CH3C(CH)(O)O adsorbed on the Ir(100) surface | rev-vdW-DF2 (remark: this method missed its lab check) | formation energy E_f with respect to gaseous CH4, H2O and H2 2.82 eV